crystal & system & functional & remark & surface excess stress per side of the slab, parallel to the 5.01 Å cell axis (negative if compressive) [N/m] & excess stress per surface transverse to the 5.01 Å cell edge (positive values tensile) [N/m] & absolute excess shear stress per surface along the 5.01 Å lattice vector [N/m] \\
\hline
free-standing (001) slab of polar orthorhombic (Pca21) HfO2 with 3 cation layers & bulk P ∥ c, clean slab & r2SCAN+rVV10 & not checked against measurements; includes the effect of the field from its faces' net charge; it may have no barrier to the lower form; only metastable & 0.75 & -3.31 & 0.01 \\